First-principles data

Ca$_4$P$_8$Sr (C2/m, #12), substitutional O on the P site, Wyckoff 8j, x = 0.22, y = 0.35, z = 0.73 / r2SCAN with HSE06 band edges / emission width at 300 K (electron capture at charge 0) 0.39 eV